DFT results

Compound & Symmetry & Method & Shear modulus [GPa] & Elastic modulus [GPa] \\
\hline
Ba$_3$YB$_9$O$_{18}$ & P6$_3$/m, hexagonal & r2SCAN & 31 & 78 \\